interstitial O₂ molecule in a-GaZnO with Ga:Zn = 5:1, E_F = E_C, O₂ gas reference
functional: HISS
remark: a learned potential made the glass; not checked against measurements, and a related check on crystals missed; without dispersion
σ(E_f) across void-adjacent sites for q = 0: 0.23 eV
σ(E_f) across void-adjacent sites for q = -1: 0.36 eV
σ(E_f) across void-adjacent sites for q = -2: 0.34 eV

an interstitial O2 molecule in amorphous In-Ga-Zn oxide (In:Ga:Zn = 2:1:3), Fermi level at the conduction band minimum, against O2 gas
functional: hybrid DFT (HSE06)
remark: a learned potential made the glass; not checked against measurements, and a related check on crystals missed; without dispersion
σ(E_f) across void-adjacent sites for q = -1: 0.35 eV